* α-cristobalite SiO2(101) with 2.4 OSiMe3 and 2.4 OH per nm², C atom (in a molecule with no bond to the surface; bonded to 3 H and C) of intact adsorbed acetic acid, coverage 0.61 per nm²: r2SCAN ΔSCF on r2SCAN+rVV10 geometries (remark: its lab check passed, but had no case like this; one of several forms of this termination; at best metastable, as a reacted form is lower) core-level C 1s binding energy (from the vacuum level of the adsorbate-free surface, calibrated to one measured line) 290.59 eV